First-principles data

| Crystal | System | Theory | Remark | Binding energy offset of the nickel 2p3/2 photoemission peak from the substrate's own peak [eV] | Initial-state part of BE(Ni 2p3/2) − BE(substrate Ni 2p3/2) [eV] | Ni 2p3/2 core-level shift from the substrate line (final-state part only) [eV] |
|---|---|---|---|---|---|---|
| bare NiSi(010), in the setting Pnma, whose b is the shortest axis | surface Ni atom (bonded to 4 Si, and to As of the adsorbate; 0.1 Å above the adsorbate-free surface's top heavy atom) beside reacted AsH3 (split into AsH (on Ni and Si) and 2 × H (on Si)), coverage 0.89 per nm² | r2SCAN ΔSCF on r2SCAN+rVV10 geometries | its lab check passed, but had no case like this; the thin slab distorts; the surface is metastable, as it has a lower form; other products may be lower | -0.65 | -0.64 | -0.01 |